Calculated properties

Formula; Symmetry; Theory; Unit-cell parameter a [angstrom]; c-axis lattice parameter [angstrom]; Volumetric mass density [g/cm^3]; Nearest-neighbor distance averaged over all atoms [angstrom]
B2NP; #164; rVV10; 2.637; 14.57; 2.521; 1.665